The reaction Zr(C2H5)2* + F* + Zn(C2H5)2(g) → Zr(C2H5)3* + ZnF(C2H5)(g) at a top Zr atom (originally bonded to 6 F) on amorphous-phase ZrF₄ (1.39 nm² slab cell) was studied in HSE06-D3(BJ)//r2SCAN+rVV10 (remark: not checked against measurements; one site of one small amorphous model), where its ΔE of ligand uptake equals 1.51 eV.